Computed values

crystal; symmetry; system; functional; remark; result
BaSrSeS; R3m; (10-11) surface, ending in half a plane of Se over Ba, from the bulk band edges; hybrid DFT (HSE06); -; EA 2.38 eV
beta-Ga2O3; C2/m; Be on Ga's site next to Li on Ga's site; PBE0; "the host may rearrange around Be_Ga–Li_Ga(+2); the host may rearrange around Be_Ga–Li_Ga(+1)"; (+2/+1) double donor level above the valence band 0.85 eV
YCo3O6; C2/m, monoclinic; (010) surface plane, outermost layer CoO2, subsurface YCoO2, from the bulk band edges; hybrid DFT (HSE06); -; ionization potential (IP) 7.30 eV
double perovskite Sr2YSbO6; -; V_Sb; r2SCAN with HSE06 band edges; further charges may be stable; "(-1/-4) transition level above the valence band 2.49 eV; (-1/-4) transition level below the conduction band 3.28 eV; (-4/-5) transition level above the valence band 2.76 eV; (-4/-5) transition level below the conduction band 3.01 eV"
Cd4Te3S; Pmm2; (010) surface, ending in CdTe over CdTe and CdS, from the bulk band edges; r2SCAN+rVV10; -; ionization potential (IP) 5.42 eV
Zn2Sn2AsP3; C2, monoclinic; P_As, Δμ at the growth limit of lowest defect ΔHf; r2SCAN with HSE06 band edges; -; ΔHf (EF = E_VBM + Eg/2) -0.04 eV
ordered Cd0.75Zn0.25Te; P-43m, cubic; Li_Cd, Δμ at the growth limit of lowest defect ΔHf; r2SCAN+rVV10 with HSE06 band edges; -; "formation energy at the VBM for charge state +1 1.28 eV; formation energy at the VBM for charge state 0 0.89 eV; formation energy at the VBM for charge state -1 0.96 eV"
La4N2Se3; C2/c, monoclinic; Mn_La, at (0.16, 0.42, 0.57), Wyckoff 8f; r2SCAN+rVV10 with HSE06 band edges; further charges may be stable; 300 K emission peak width (FWHM) for capture of a CBM electron by the 0 charge state 0.50 eV